Calculated properties

CoPdNi (space group P3m1, #156) was studied in DFT (PBEsol), where its cell parameter a equals 2.591 Å, its cell parameter along the c axis equals 6.195 Å, its density equals 10.33 g/cc and its average nearest-neighbor distance equals 2.470 Å. Within SevenNet-l3i5 (machine-learned potential), Mo6NiS8 (space group R-3) is found to have a volume per atom of 17.9 A^3/atom. Na<sub>4</sub>VO<sub>4</sub> (space group I-4, #82) was studied in PET-OMat-S (machine-learned potential), where its bulk modulus equals 34 GPa. SrF<sub>2</sub> (space group Pmc2<sub>1</sub>, #26) was studied in HSE06@PBE, where its calculated minimum direct band gap equals 8.439 eV.